Computed values

crystal & symmetry & case & theory & computed E_gap [eV] \\
\hline
Ra₂PbTeO₆ (1 1 0) surface & Fm3̄m & t_film = 9.2 Å & r²SCAN+rVV10 & 1.25 \\